| formula | symmetry | method | remark | mean electron effective mass [electron masses] |
|---|---|---|---|---|
| NaLiNb2O6 | C2/c | PBEsol | doubtful | 3.98 |
| Mg4SnSiO8 | F-43m, No. 216 | PBE+D3(BJ) | - | 0.33 |